Calculated properties

When an O atom (bonded to 4 In; 2.65 Å from the defect) at an O vacancy (charge +2; the missing O was bonded to 4 In; nearest metals In at 2.3 Å, In at 2.4 Å, In at 2.4 Å, In at 2.8 Å and In at 3.4 Å) in amorphous InGaZnO_x (In/Ga/Zn molar ratio 10/1/1) is calculated with LAK on r²SCAN geometries (remark: such values missed their lab check; a learned potential made the glass), the nuclear quadrupole coupling constant C_Q of ¹⁷O is 1.85 MHz. When a Ga atom (neighbours O at 1.81, 1.82, 1.83 and 1.87 Å; nearest metal In at 2.97 Å; 3.51 Å from the defect) at interstitial H (charge 0; as H on metal; nearest metals Zn at 1.7 Å, Ga at 2.1 Å, Zn at 2.8 Å, Ga at 3.2 Å and In at 3.4 Å) in a-InGaZnO4 (cooling rate 3 K/ps) is calculated with DFT (r2SCAN) (remark: a learned potential made the glass; this form is never the stable one in HSE06), the Ns↑ − Ns↓ in the atom's PAW sphere is -0.001 electrons, the p spin population ρp inside the atom's PAW sphere is 0.001 electrons and the d-projected spin population within the atomic PAW sphere is 0.002 electrons. We ran RPBE on rescaled PBEsol geometries on a (221)-oriented surface of NiSi2 (nickel disilicide) (fluorite structure, unreconstructed, stoichiometric, vicinal to (111), terraces terminated by a complete Si-Ni-Si trilayer, most stable edge termination in PBEsol at mid-range chemical potentials, lowest-coordinated atom 6-fold Ni) (remark: not checked against measurements) and found that its vacuum work function is 4.58 eV. When an O atom (bonded to 1 Ga and 3 Zn at 1.86 to 2.03 Å) in amorphous InGaZnO_x (In/Ga/Zn molar ratio 1/3/6) (quenched structure 2, no defects) is calculated with LAK on r²SCAN geometries (remark: such values missed their lab check; a learned potential made the glass), the nuclear quadrupole coupling constant C_Q of ¹⁷O is -1.62 MHz. When F trapped at a vacancy of N in WN (tungsten mononitride) (Pm-3m) (F adjacent to 4 W and 8 N) is calculated with PBEsol on rescaled r²SCAN geometries (remark: not checked against measurements; the lowest interstitial has a host atom off its site, which may take a high barrier to reach; in the undisturbed crystal it would dissolve less, bind to vacancies much more strongly and perhaps move faster), the interstitial F–vacancy binding energy without zero-point correction (positive = attractive) is 3.43 eV and the energy released when the vacancy captures an interstitial F atom (positive if exothermic, with r²SCAN zero-point correction) is 3.43 eV. When the reaction O-H* + Ru(EtCp)(NC4H4) → O-Ru(EtCp)* + pyrrole (Ru(EtCp)(NC4H4) = (ethylcyclopentadienyl)(pyrrolyl)ruthenium) on TiN(111) covered by a complete O layer continuing the N sublattice, with H on one third of the O atoms (surface cell area 0.93 nm²) is calculated with RPBE//r²SCAN+rVV10 (remark: r2SCAN+rVV10 missed its lab check on barriers; a higher saddle may lie on the way; an unconfirmed saddle), the reaction barrier from the adsorbed state is 2.08 eV and the ETS relative to the separated reactants is 2.02 eV. When *CH2NH2 → *CH2NH + *H over Ru(10-11) is calculated with rev-vdW-DF2, the dTS(N-H), breaking bond is 1.38 angstrom, the magnitude of the TS imaginary frequency with the slab atoms held fixed is 1142 1/cm, the net charge on the adsorbate at the saddle point (Bader partitioning) is -0.38 e and the ZPE difference between transition state and initial state is -0.20 eV. When HfCp(NMe2)3 adsorbed on bare Si0.5Ge0.5(100), with buckled dimers (p(2×2)) (coverage 0.82 per nm², reacted: split into HfC9H17N2 (on Ge) and C2H6N (on Si), 1 Hf-N bond opened) is calculated with rev-vdW-DF2//r²SCAN+rVV10 (remark: the same calculation in r2SCAN+rVV10 missed its lab check; one random arrangement of the alloy; other products may be lower), the reactive adsorption energy relative to the gas-phase molecule (negative = exothermic) is -2.29 eV. We ran hybrid DFT (HSE06) on Al on Si's site next to interstitial H in Si2N2O (Cmc21) (charge -1, spin 1/2, about C1 symmetry, nucleus: Al with 1 O at 1.71 Å and 3 N at 1.83 to 1.84 Å, part of the defect, 3.29 Å from the atom with the most spin) (remark: this charge is never the stable one; the isotropic part lacks core polarization) and found that its smallest-magnitude principal value of the ²⁷Al hyperfine tensor is -0.31 MHz, its ²⁷Al principal hyperfine constant Aii (middle in magnitude) is -1.64 MHz and its ²⁷Al principal hyperfine constant Aii (largest in magnitude) is -1.80 MHz. When the reaction SiHFI(g) + e⁻ → SiHI(g) + F⁻(g) is calculated with CCSD(T)//ωB97X-D3(BJ) (remark: not checked against measurements), the thermochemical threshold Eth(0 K) is 1.67 eV. We ran PBE0-D3(BJ)//ωB97X-D3(BJ) on the gas-phase dissociative electron attachment e⁻ + Mg(NHMe)2 → Mg(NHMe)⁻ + NHMe (remark: not checked against measurements) and found that its thermochemical threshold Eth(0 K) is 1.91 eV. We ran ωB97M-V//r²SCAN+rVV10 on a full inhibitor layer of FC6H4NH2 (bound by FC6H4NH2 + OH* → C6H5NF* + H2O) on amorphous SiO2 with 4.1 OH/nm² (in-plane cell area 1.45 nm², areal density of 3.4 molecules/nm²) (remark: r2SCAN+rVV10 missed its lab check on layers' densities and losses; one patch of a glass that a learned potential made; the full layer is unfavourable at 200 °C and 100 Pa; the slab has a lower form; this layer may not form) and found that its mean ΔE_rxn per molecule is 0.07 eV and its reaction energy of putting back the most weakly held molecule is 0.19 eV. We ran PBEsol + Boltzmann transport on L12 HfRh3 (remark: the same calculation in r2SCAN missed its lab check) and found that its ρph(295 K) is 11.1 μΩ·cm, its ρph(373 K) is 14.2 μΩ·cm and its ρph(673 K) is 25.9 μΩ·cm. We ran ωB97M-V//PBE0-D3(BJ) on the gas-phase reaction SiH3N(C(CH3)(NCH3))(CH3) → SiHN(C(CH3)(NCH3))(CH3) + H2 (remark: not checked against measurements) and found that its reaction enthalpy at 298 K is 115.7 kJ mol⁻¹. We ran optB88-vdW//rev-vdW-DF2 on the reaction SiBrCH3* → CH3* + SiBr* on Si-terminated TaSi2(10-12) (remark: not checked against measurements) and found that its reaction energy with each species adsorbed separately is -0.23 eV. We ran RPBE//rev-vdW-DF2 on CH3CH(CH2)CH3_ad → CH3C(CH2)CH3_ad + H_ad on Al-terminated γ-TiAl (110) and found that its activation barrier relative to the adsorbed reactant is 1.19 eV. When the aqueous reaction of [Ga(OH)3-NH2]⁻, a cluster representing GaN in basic solution, with HF2⁻ to cleave the Ga-N bond (3 additional explicit water molecules, 1 M etchant, pathway in which the metal first binds the incoming group) is calculated with r²SCAN-D4/SMD//B3LYP-D4 (remark: this method missed its lab check; continuum solvation is poor at so high a charge; the metal has fewer neighbors than in many solids, so may react far more easily than its film; the metal may hold too few waters; ωB97M-V's barriers on metals are below measured ones), the ΔG‡(25 °C, largest rise from reactants or any earlier minimum) is 20.1 kJ mol⁻¹ and the lg(k/s⁻¹) per bond from Eyring theory at 25 °C and c(etchant) = 1 mol/L is 9.3. When the reaction H2O2 + Si(OH)(SiH3)2(OSiH3) → H2O + Si(OH)(SiH3)(OSiH3)2 in aqueous solution (1 M undissociated species in pure water, implicit solvent only) is calculated with DLPNO-CCSD(T)/CBS//B3LYP-D4 plus ωB97M-V/SMD solvation (remark: checked against only a few measurements), the ΔG at 25 °C is -555.8 kJ mol⁻¹. When gaseous Zn(N(CH3)2)(C2H5) (at 10 Pa with 100 Pa N2 as the bath gas) is calculated with unimolecular rate theory on r²SCAN-D4//PBE0-D3(BJ) (remark: the same calculation in ωB97M-V missed its lab check on main-group rates), the log₁₀ of the overall single-step unimolecular decomposition rate (s⁻¹) at 100 °C is -9.7, the log₁₀ of the overall single-step unimolecular decomposition rate (s⁻¹) at 200 °C is -4.9, the log₁₀ of the overall single-step unimolecular decomposition rate (s⁻¹) at 300 °C is -1.8, the log₁₀ of the overall single-step unimolecular decomposition rate (s⁻¹) at 400 °C is 0.4 and the T at which k_uni,tot = 0.01 s⁻¹ (one-step decomposition) is 295 °C. When a C atom (in C4F5; bonded to 2 F and C, and to Si of the surface; one of 2 alike) of reacted hexafluorobutadiene (split into C4F5 (on Co and Si) and F (on Si)) on CoSi2(111) without adsorbates, its outer trilayer consisting of one Co plane between two Si planes (adsorbed at a surface density of 0.91 × 10¹⁴ per cm²) is calculated with RPBE ΔSCF on r²SCAN+rVV10 geometries (remark: not checked against measurements; other products may be lower), the C 1s CLS (reference: C bonded to 2 F and C in C4F6 gas, adsorbate-free surface WF added) is -3.41 eV. We ran hybrid DFT (HSE06) on C on N's site next to interstitial H in β-Si3N4 (P63/m) (in its lowest form at each charge) (remark: the pair may not be bound; not checked against measurements) and found that its variation in defect formation energy with Fermi level at the top of the valence band, charge state -2, isotropic volume change of -1.5% is 189 meV, its variation in defect formation energy with Fermi level at the top of the valence band, charge state -2, isotropic volume change of +1.5% is -190 meV, its strain-induced shift in formation energy under -2% in-plane biaxial strain on (001), q = -2, EF = E_VBM is 408 meV, its strain-induced shift in formation energy under +2% in-plane biaxial strain on (001), q = -2, EF = E_VBM is -460 meV, its formation energy at -1% strain under [100] uniaxial stress relative to the unstrained crystal, charge state -2, energetically most favourable orientation, Fermi level at the valence band maximum is -21 meV and its formation energy at +1% strain under [100] uniaxial stress relative to the unstrained crystal, charge state -2, energetically most favourable orientation, Fermi level at the valence band maximum is -142 meV. We ran r²SCAN-D4/SMD//B3LYP-D4 on the aqueous cleavage of the Ga-P bond of Ga(OH)2(H2O)-PH2 (a cluster model of GaP) by HBr (3 further explicit waters, etchant at 1 mol/L, its parts already together, a path on which the metal first binds the new group) (remark: this method missed its lab check; the metal has fewer neighbors than in many solids, so may react far more easily than its film; the metal may hold too few waters; ωB97M-V's barriers on metals are below measured ones) and found that its ΔG‡(25 °C, largest rise from reactants or any earlier minimum) is 55.5 kJ mol⁻¹ and its common logarithm of the transition-state theory (TST) rate per bond per second with 1 molar pre-associated etchant at 25 °C is 3.1. We ran r²SCAN+rVV10 on (3-dimethylaminopropyl)dimethylindium adsorbed on bare β-Ga2O3(010) (coverage 0.73 per nm², reacted: split into InC6H15N (on Ga and O) and CH3 (on Ga), 1 In-C bond opened) (remark: not checked against measurements; the surface is metastable, as it has a lower form; other products may be lower) and found that its reactive adsorption energy relative to the gas-phase molecule (negative = exothermic) is -3.69 eV. We ran r²SCAN+rVV10 + harmonic transition-state theory on an O dangling bond (backed by two Hf) near the interface of amorphous HfO2 on monolayer WSe2 (1.2 Å into the amorphous HfO2 from interface 2, total charge 0, reaction: O-H → bare O + H on a nearby anion) (remark: one path at one site in one model; only H's modes are counted; no tunnelling; not checked against measurements) and found that its hydrogen-to-deuterium isotope effect on the forward reaction rate at 125 °C is 3.9 and its hydrogen-to-deuterium isotope effect on the forward reaction rate at 400 °C is 2.5.